Computed values

AsSeBr [P3m1, #156] / PET-OMat-S+D3(BJ) (machine-learned potential) / B0 16 GPa